r2SCAN run on O-vacancy defect near the interface between Al2O3 and GaN(0001), 1.1 Å into the amorphous Al2O3 from interface 2, the N face, (000-1), of GaN against Al2O3, total charge 0, reaction: among the atoms of the O vacancy + H2, a step that breaks O-Al, Al-O, Al-Al, Al-H and O-H and forms Al-O, Al-H, Al-H, Al-O, Al-H, Al-O and Al-H (remark: one path at one site in one model; the start differs between HSE06 and r2SCAN; not checked against measurements) finished: total-energy change from initial to final state = -2.05 eV
HISS run on near-interface Si dangling bond with one Si–Si and two Si–O back bonds in a stack of SiO2 on Si0.75Ge0.25(110) coherently strained to Si, 1.4 Å into the amorphous SiO2 from interface 1, total charge 0, reaction: Si• + H2O → Si-OH + H (remark: one path at one site in one model; the released atom ends up bonded, not free; an end point may not be fully relaxed; the path dips below its start; not checked against measurements) finished: total-energy change from initial to final state = -0.58 eV
RPBE run on O vacancy in the vicinity of the a-InGaZn4O7/a-HfO2 interface, 0.6 Å into the amorphous InGaZn4O7 from interface 1, total charge 0, reaction: the O vacancy + H2 → 2 H on its cations (remark: one path at one site in one model; the H2 is bound to the site; the reactants have a lower arrangement; the products have a lower arrangement; not checked against measurements) finished: total-energy change from initial to final state = -1.35 eV
r2SCAN run on Si2N• center near the Si2N2O/Si(001) interface, 4.6 Å into the amorphous Si2N2O from interface 1, total charge 0, reaction: N-H + H′2 → N-H′ + HH′ (remark: one path at one site in one model; not checked against measurements) finished: total-energy change from initial to final state = 0.00 eV
HSE06 run on model 2 of the a-SiO2/a-InGaZnO4 interface with a nearby oxygen vacancy, 1.8 Å into the amorphous SiO2 from interface 1, total charge 0, reaction: Si-Si + H2O → Si-OH + H-Si (remark: one path at one site in one model; the bonds that change differ from those named; may include a change elsewhere in the stack; not checked against measurements) finished: total-energy change from initial to final state = -2.18 eV
HISS run on C3≡Si• dangling bond near the SiO2/4H-SiC(1-100) interface, 0.2 Å into the 4H-SiC from interface 1, total charge 0, reaction: Si• + H2 → Si-H + H (remark: one path at one site in one model; the end was held apart, and is no minimum; the same calculation in HSE06 missed its lab check) finished: total-energy change from initial to final state = 0.91 eV
HISS run on C3≡Si• dangling bond near the Al2O3/4H-SiC(0001) interface, 0.8 Å into the 4H-SiC from interface 1, the Si face, (0001), of 4H-SiC against Al2O3, total charge 0, reaction: Si• + HF → Si-F + H (remark: one path at one site in one model; not checked against measurements) finished: total-energy change from initial to final state = 0.26 eV
r2SCAN run on DB_As (back bonds to 2 Ga + 1 Al) near the Al2O3/GaAs interface on the As-terminated (001) face of GaAs, 1.0 Å into the GaAs from interface 2, the lower As-terminated (001) face of GaAs against Al2O3, total charge 0, reaction: among the atoms of As• + HF, a step that breaks As-H and Al-F and forms As-H and Al-F (remark: one path at one site in one model; an end point may not be fully relaxed; not checked against measurements) finished: total-energy change from initial to final state = 1.12 eV
LC-ωPBE run on silicon dangling bond backed by one germanium, one oxygen and one silicon atom near the interface of HfO2/SiO2 on Si0.5Ge0.5(001) strained to the silicon lattice, 0.7 Å into the Si0.5Ge0.5 from interface 1, the upper (001) face of Si0.5Ge0.5 against SiO2, total charge 0, reaction: Si• + H2O → Si-OH + H (remark: one path at one site in one model; the molecule starts bonded to another atom; the released atom ends up bonded, not free; the products have a lower arrangement; not checked against measurements) finished: total-energy change from initial to final state = 1.53 eV
HSE06 run on near-interface Si dangling bond with three N back-bonds at Si3N4 on both polar faces of GaN, 5.1 Å into the amorphous Si3N4 from interface 2, the N face, (000-1), of GaN against Si3N4, total charge 0, reaction: among the atoms of Si-H + NH3, a step that breaks Si-H, Si-H and N-H and forms Si-H, Si-H and H-N (remark: one path at one site in one model; not checked against measurements) finished: total-energy change from initial to final state = 0.00 eV
HISS run on near-interface Si dangling bond (back bonds: 2 Si, 1 O) in a HfO2/SiO2/Si(001) stack, 0.6 Å into the Si from interface 1, the upper (001) face of Si against SiO2, total charge 0, reaction: Si-H + H′2 → Si-H′ + HH′ (remark: one path at one site in one model; the same calculation in HSE06 missed its lab check) finished: total-energy change from initial to final state = -0.42 eV
HSE06+D3(BJ) run on single sulfur vacancy close to the hBN/1L MoS2 heterointerface, 1.5 Å into the monolayer MoS2 from interface 1, total charge 0, reaction: the S vacancy + H2 → 2 H on its cations (remark: one path at one site in one model; may include a change elsewhere in the stack; not checked against measurements) finished: total-energy change from initial to final state = -0.87 eV
HSE06 run on O vacancy in the vicinity of the a-SiO2/a-HfO2 interface, 2.7 Å into the amorphous HfO2 from interface 1, total charge 0, reaction: the O vacancy + H2 → 2 H on its cations (remark: one path at one site in one model; an end point may not be fully relaxed; the path dips below its end; not checked against measurements) finished: total-energy change from initial to final state = -2.55 eV
RPBE run on regular Al-O bond near the interface of amorphous Al2O3 on β-Ga2O3(-201), 1.7 Å into the amorphous Al2O3 from interface 1, total charge 0, reaction: among the atoms of Al-O + H2, a step that breaks Al-O and forms Al-H (remark: one path at one site in one model; an end point may not be fully relaxed; the path dips below its start; not checked against measurements) finished: total-energy change from initial to final state = -0.02 eV
RPBE run on trivalent silicon defect bonded to three oxygen atoms near the SiO2/Si(001) interface in model 3, 3.6 Å into the amorphous SiO2 from interface 2, total charge 0, reaction: Si-H + HF → Si-F + H2 (remark: one path at one site in one model; not checked against measurements) finished: total-energy change from initial to final state = -0.86 eV
r2SCAN+rVV10 run on a Ga dangling bond (backed by three N) near the interface of SiO2 on GaN(1-100), 0.7 Å into the GaN from interface 2, total charge 0, reaction: Ga• + H2 → Ga-H + H (remark: one path at one site in one model; the end was held apart, and is no minimum; not checked against measurements) finished: total-energy change from initial to final state = 1.20 eV
r2SCAN run on O vacancy near the interface of amorphous Al2O3 on bixbyite In2O3(001), 1.1 Å into the amorphous Al2O3 from interface 2, total charge 0, reaction: the O vacancy + H2 → 2 H on its cations (remark: one path at one site in one model; an end point may not be fully relaxed; may include a change elsewhere in the stack; not checked against measurements) finished: total-energy change from initial to final state = -1.26 eV
r2SCAN+rVV10 run on silicon dangling bond backed by one germanium, one oxygen and one silicon atom near the interface of HfO2/SiO2 on Si0.75Ge0.25(001) strained to the silicon lattice, 0.6 Å into the Si0.75Ge0.25 from interface 1, the upper (001) face of Si0.75Ge0.25 against SiO2, total charge 0, reaction: Si-F + H2O → Si-OH + HF (remark: one path at one site in one model; not checked against measurements) finished: total-energy change from initial to final state = 1.86 eV
HISS run on AsGaIn≡As• centre near the interface of Al2O3 on As-terminated In0.5Ga0.5As(001), 1.4 Å into the In0.5Ga0.5As from interface 2, the lower As-terminated (001) face of In0.5Ga0.5As against Al2O3, total charge +1, reaction: As-H + H in a bond of the channel → bare As + H2 (remark: one path at one site in one model; the bonds that change differ from those named; an end point may not be fully relaxed; the path dips below its end; the reactants have a lower arrangement; the products have a lower arrangement; not checked against measurements) finished: total-energy change from initial to final state = 0.83 eV
r2SCAN+rVV10 run on ordinary Al–O bond in the vicinity of the interface of amorphous ZrO2 on amorphous Al2O3, 1.0 Å into the amorphous Al2O3 from interface 1, total charge 0, reaction: among the atoms of Al-O + HF, a step that breaks Zr-F, Zr-F, O-Al, O-H and Al-O and forms O-H, Al-F and Al-F (remark: one path at one site in one model; an end point may not be fully relaxed; not checked against measurements) finished: total-energy change from initial to final state = -0.15 eV
HISS run on near-interface Ga dangling bond with three N back-bonds at SiO2 on both polar faces of Al0.25Ga0.75N, 0.6 Å into the Al0.25Ga0.75N from interface 1, the metal face, (0001), of Al0.25Ga0.75N against SiO2, total charge 0, reaction: Ga• + HCl → Ga-Cl + H (remark: one path at one site in one model; the released atom ends up bonded, not free; an end point may not be fully relaxed; may include a change elsewhere in the stack; the path dips below its start; not checked against measurements) finished: total-energy change from initial to final state = -0.75 eV
HSE06 run on ordinary Zn–O bond in the vicinity of the interface of amorphous Al2O3 on amorphous InGaZn4O7, 0.2 Å into the amorphous Al2O3 from interface 1, total charge 0, reaction: among the atoms of Zn-O + HF, a step that breaks Zn-O, O-H, O-Al, Al-O, Al-O, Al-O, Al-O and F-H and forms Ga-O, O-Al, O-Al, O-Al, Al-O, Al-F, Al-O, Al-O, Al-O, Al-F, Al-O and O-H (remark: one path at one site in one model; an end point may not be fully relaxed; may include a change elsewhere in the stack; the path dips below its start; the products have a lower arrangement; not checked against measurements) finished: total-energy change from initial to final state = -0.67 eV
RPBE run on singly coordinated O bonded to one Hf near the a-HfO2/monolayer WSe2 interface, 1.2 Å into the amorphous HfO2 from interface 1, total charge 0, reaction: O-H + H′2 → O-H′ + HH′ (remark: one path at one site in one model; not checked against measurements) finished: total-energy change from initial to final state = 0.00 eV
r2SCAN+rVV10 run on an N dangling bond (backed by two Ga and one Al) near the interface of Al2O3 on Al0.25Ga0.75N(0001), 1.1 Å into the Al0.25Ga0.75N from interface 2, the N face, (000-1), of Al0.25Ga0.75N against Al2O3, total charge 0, reaction: N• + H2 → N-H + H (remark: one path at one site in one model; the start was held apart, and is no minimum; not checked against measurements) finished: total-energy change from initial to final state = -0.54 eV